formula, space group, theory, result
orthorhombic sodium sulfate, Cmcm, r²SCAN, nearest-neighbour bond length d(S–O) 1.47 angstrom; nearest-neighbour bond length d(Na–O) 2.32 angstrom
orthorhombic Ag2ClF, Cmce, r²SCAN, nearest-neighbour bond length d(Ag–F) 2.15 angstrom; nearest-neighbour bond length d(Ag–Cl) 2.39 angstrom
tetragonal AlC4Sc8, I4/m, r²SCAN, nearest-neighbour bond length d(Sc–C) 2.27 angstrom; nearest-neighbour bond length d(Sc–Al) 3.23 angstrom
rhombohedral O12Pu7, R-3, r2SCAN+U, nearest-neighbour bond length d(Pu–O) 2.25 angstrom